Simulation summary

r2SCAN gives a defect pair of O-site C and Si-site C (C_O–C_Si) in α-quartz silica (charge 0) (remark: such values missed their lab check; the frozen core may make Si's shifts 10 to 20% too large) an initial-state Si 2p binding-energy shift from the perfect crystal (one atom 2.0 Å from the defect's centre) of -0.21 eV, an initial-state Si 2p binding-energy shift from the perfect crystal (one atom 3.1 Å from the defect's centre) of 0.34 eV, an initial-state Si 2p binding-energy shift from the perfect crystal (one atom 3.4 Å from the defect's centre) of 0.06 eV, an initial-state Si 2p binding-energy shift from the perfect crystal (one atom 3.6 Å from the defect's centre) of 0.35 eV and an initial-state Si 2p binding-energy shift from the perfect crystal (one atom 4.0 Å from the defect's centre) of 0.04 eV.
r2SCAN+rVV10 gives Ti-doped tetragonal ZrO2 (P42/nmc) with 6.25% of the cation sites substituted (clamped to the polar phase's (001) plane at -3% biaxial strain, in its own lowest orientation, one quasi-random Zr30Ti2O64 cell) an effective coordination number of Ti of 4.3, a mean bond length of Ti of 1.883 Å, an effective coordination number of Zr of 6.4, a mean bond length of Zr of 2.127 Å, an effective coordination number of O of 3.1 and a mean bond length of O of 2.108 Å.
HSE06-D3(BJ)//r2SCAN+rVV10 predicts that H2 adsorbed on a full inhibitor layer of aniline (bound by aniline + OH* → C6H6N* + H2O; 2.7 per nm²) on amorphous TiO2 with 4.1 OH per nm² (1.46 nm² cell) (remark: r2SCAN+rVV10 missed its lab check on layers' densities and losses; one patch of a glass that a learned potential made) has a molecular adsorption energy (negative if bound) of -0.17 eV.
DD-PBE0 gives one H substituting for O in amorphous In-Ga-Zn oxide (In:Ga:Zn = 1:1:2) (24 sampled sites that can trap electrons, Fermi level at the conduction band minimum) (remark: a learned potential made the glass; not checked against measurements) a share of sites whose stable charge is +1 of 71 % and a share of sites whose stable charge is -1 of 29 %.
ωB97M-V//ωB97X-D3(BJ) gives the gas-phase ion-pair formation e⁻ + WCl5(OEt) → WCl4(OEt)⁺ + Cl⁻ + e⁻ (remark: not checked against measurements) a thermochemical threshold energy at 0 K of 6.63 eV.
rev-vdW-DF2//r2SCAN+rVV10 gives a full inhibitor layer of isopropanol (bound by iPrOH → C3H7O* + H*, opening a bond of the surface) on amorphous Si3N4 with 4.3 NH2 and 4.3 NH per nm² (1.16 nm² cell, 1.7 molecules per nm²) (remark: r2SCAN+rVV10 missed its lab check on layers' densities and losses; one more molecule would fit; one patch of a glass that a learned potential made; sensitive to the site; the slab has a lower form; this layer may not form) a mean reaction energy per molecule of -1.54 eV and a reaction energy of putting back the most weakly held molecule of -1.48 eV.
ωB97M-V without VV10//ωB97X-D3(BJ) predicts that gaseous TiClBr (name: bromochlorotitanium) has a dipole moment of 0.04 D.
HSE06 on r2SCAN geometries gives a Zn atom (bonded to 4 O; 3.81 Å from the defect) at an O vacancy holding one H (charge -1; as H on metal; the missing O was bonded to 2 Ga and 1 Zn; nearest metals Zn at 1.7 Å, Ga at 1.8 Å, Ga at 2.6 Å, Zn at 2.9 Å and In at 3.2 Å) in amorphous mixed oxide of indium, gallium and zinc in the atomic proportions 2:1:2 (remark: such values missed their lab check; a learned potential made the glass; it may ionize in a larger cell; metals trap two of the electrons, and in HSE06 such forms are almost never as stable as charge +1; includes a lasting rearrangement of the glass) a quadrupole coupling C_Q of ⁶⁷Zn of -32.5 MHz.
LAK + Landauer transport predicts that Ru substituting for Al at the Σ3 (112)[1-10] symmetric tilt grain boundary in CsCl-type RuAl (1.15 solute atoms per nm²) (remark: the same calculation in r2SCAN missed its lab check on pure metals' clean boundaries; may not be converged) has a specific resistance added to the clean boundary's of 0.183 fΩ m², a specific resistance of 0.880 fΩ m², a mean electron reflection probability of 54.5 % and a Landauer conductance per area of 0.6201 ×10¹⁵ S/m².
r2SCAN+rVV10 gives amorphous Y2O3 (remark: a learned potential made the glass) a theoretical gap with tail states of 4.23 eV.
scalar-relativistic r2SCAN gives an isolated pair of neutral F and Zr atoms (lowest electronic state found, classical scattering by the repulsive part of the potential, by centre-of-mass energy) (remark: not checked against measurements) a momentum-transfer cross section (at 100 eV) of 2.70 Å², a momentum-transfer cross section (at 300 eV) of 1.66 Å², a momentum-transfer cross section (at 1000 eV) of 0.841 Å² and a momentum-transfer cross section (at 3000 eV) of 0.379 Å².
r2SCAN gives O interstitial in amorphous In-Zn-O (In:Zn = 1:1) (at a site where it rests at charge 0 as a peroxide ion, with O bonded to Zn at 1.99 Å, Zn at 2.16 Å, In at 2.21 Å, and O bonded to Zn at 2.12 Å, Zn at 2.19 Å, In at 2.30 Å, Fermi level at the conduction band minimum, against ½O2) (remark: a learned potential made the glass; not checked against measurements, and a related check on crystals missed; a single hole may be bound too weakly; one site in one model) a formation energy (charge -1) of 0.44 eV.
ωB97M-V/SMD//B3LYP-D4 with 12 explicit outer waters predicts that the aqueous [ScF5(H2O)]²⁻ ion (octahedral, singlet) has a total intrinsic atomic orbital charge on the outer waters of -0.37 e.
r2SCAN + spin-orbit coupling gives MnP-type PdGe (space group Pnma) (r2SCAN structure, axes b < a < c) a ballistic conductance per area (across the (001) plane) of 0.400 ×10¹⁵ S/m², a ballistic conductance per area (across the (100) plane) of 0.521 ×10¹⁵ S/m², a ballistic conductance per area (across the (010) plane) of 0.478 ×10¹⁵ S/m², a ballistic conductance per area (across the (110) plane) of 0.515 ×10¹⁵ S/m², a ballistic conductance per area (across the (101) plane) of 0.504 ×10¹⁵ S/m² and a ballistic conductance per area (across the (011) plane) of 0.475 ×10¹⁵ S/m².
PBEsol on r2SCAN geometries predicts that interstitial Ti (Ti_i) diffusion in nickel monosilicide (NiSi) (space group #62) (axes b < a < c) (remark: not checked against measurements) has a migration barrier (along [010]) of 2.25 eV, a migration barrier (within the (001) plane) of 2.46 eV, a migration barrier (in all three dimensions) of 2.46 eV, a solution energy at the highest saddle (against bulk Ti) of 4.06 eV, an energy of the true interstitial above the lowest form, where it takes a host atom's site of 1.35 eV and a migration barrier as a true interstitial, never resting on a host atom's site of 0.90 eV.
HSE06 on r2SCAN geometries gives an O atom (bonded to 2 Ga and 1 Zn; 3.04 Å from the defect) at an O vacancy holding two H (charge 0; as two H on metals; the missing O was bonded to 1 Ga and 3 Zn; nearest metals Ga at 1.9 Å, Zn at 2.0 Å, Zn at 2.0 Å, Zn at 2.3 Å and Ga at 3.4 Å) in amorphous In-Ga-Zn oxide (In:Ga:Zn = 1:3:6) (remark: such values missed their lab check; a learned potential made the glass) a quadrupole coupling C_Q of ¹⁷O of 4.90 MHz.
scalar-relativistic r2SCAN gives the neon–potassium neutral-atom pair in isolation (lowest electronic state found, spin-unrestricted) a net number of unpaired spins (1.6 Å apart) of 1, a net number of unpaired spins (1.8 Å apart) of 1, a net number of unpaired spins (2 Å apart) of 1, a net number of unpaired spins (2.2 Å apart) of 1, a net number of unpaired spins (2.4 Å apart) of 1 and a net number of unpaired spins (2.6 Å apart) of 1.
r2SCAN gives an O atom (bonded to 2 In, 1 Ga and 1 Zn; 3.10 Å from the defect) at interstitial H (charge -1; as H on metal; nearest metals Zn at 1.7 Å, In at 1.9 Å, Zn at 2.5 Å, Ga at 3.0 Å and In at 3.1 Å) in amorphous mixed oxide of indium, gallium and zinc in the atomic proportions 3:1:1 (remark: such values missed their lab check; a learned potential made the glass; usually not the lowest form at this charge) a quadrupole coupling C_Q of ¹⁷O of 2.14 MHz and a field-gradient asymmetry η of 0.43.
LDA predicts that monoclinic (P21/c) ZrO2 with Gd on 3.12% of the cation sites, Sc on 3.12% of the cation sites and compensating vacancies on 1.56% of the O sites (stress-free, one quasi-random Zr30GdScO63 cell) has a mean static permittivity (at fixed strain) of 19.2, a lowest principal static permittivity (at fixed strain) of 16.0, a middle principal static permittivity (at fixed strain) of 20.0 and a highest principal static permittivity (at fixed strain) of 21.7.
transition-state theory on rev-vdW-DF2//r2SCAN+rVV10 predicts that tetrakis(dimethylamido)hafnium adsorbed on a full inhibitor layer of 3-hexyne (bound by hexyne + H* → C6H11*; 2.5 per nm²) on a-HfO2 (6.7 OH/nm²) (1.19 nm² cell) (remark: not checked against measurements; one patch of a glass that a learned potential made; with estimated vibrations) has a log10 of the rate constant of molecular desorption in s⁻¹ (150 °C) of 12.4.
RPBE on r2SCAN geometries predicts that Ru diffusion via vacancies in tantalum nitride (TaN) (space group #187) (on Ta's site, paired with a vacancy of Ta, rich limits set by the pure elements or spontaneous vacancies, ignoring other compounds) (remark: the same calculation in r2SCAN missed its lab check; diffusion in real samples may be far faster) has an activation energy of diffusion with equilibrium vacancies (Ta-rich) of 5.32 eV and an activation energy of diffusion with equilibrium vacancies (N-rich) of 3.43 eV.
ωB97M-V/SMD//B3LYP-D4 gives H2SO4-assisted hydrolysis of the Si–O bond in the SiO2 cluster model Si(OSiH3)2(OH)-OSiH3 in aqueous solution (3 further explicit waters, etchant at 1 mol/L, its parts already together, associative path) (remark: this method missed its lab check; in ωB97M-V/SMD it lies below a neighboring minimum, so is no barrier from that side) a Gibbs energy of the second transition state relative to the separated reactants (H transfer, 25 °C) of 66.8 kJ/mol.
HSE06 gives B-site Mo (Mo_B) in Al7BN8 (space group #8) (an ordered alloy) (remark: less sure for a partly filled d or f shell; the host's gap may be too narrow) a transition level above valence band (0/-1) of 3.71 eV and a transition level below conduction band (0/-1) of 1.34 eV.
r2SCAN + spin-orbit coupling + a Boltzmann size-effect model gives L12 Pt3Ag (space group Pm-3m) (averaged over orientations, single crystal with fully diffuse surfaces) (remark: not checked against measurements; its bulk resistivity comes from a calculation that missed its lab check) a thin-film resistivity at 295 K (5 nm thick) of 21.8 μΩ cm, a thin-film resistivity at 295 K (10 nm thick) of 17.8 μΩ cm, a thin-film resistivity at 295 K (20 nm thick) of 15.6 μΩ cm and a thin-film resistivity at 295 K (50 nm thick) of 14.4 μΩ cm.